Computed values

At the r2SCAN meta-GGA level, CuAgAu2 (space group P4/mmm) shows a magnetic moment of 0.00 μB per atom.
At the r2SCAN meta-GGA level, Tm2GeS (space group R-3m) (remark: 4f moments left out) shows a magnetic moment of 0.00 μB per atom.
At the r2SCAN meta-GGA level, Ba2AgZn3 (space group Cm) shows a magnetic moment of 0.00 μB per atom.
At the r2SCANh level, Mg7OsBe8Si16P32 (space group P1) (remark: the magnetic order is undecided) shows a magnetic moment of 0.03 μB per atom.
At the r2SCAN+rVV10 level, LiBa2Zn16 (space group R3m) shows a magnetic moment of 0.00 μB per atom.
At the r2SCAN+rVV10 level, KCaAsO4 (space group R-3) shows a magnetic moment of 0.00 μB per atom.
At the HSE06 hybrid DFT level, CaAl2P2 (space group R-3m) shows a magnetic moment of 0.00 μB per atom.
According to r2SCANh, Ba24FeSn7O40 (space group C2) (remark: the magnetic order is undecided) has a magnetic moment of 0.06 μB per atom.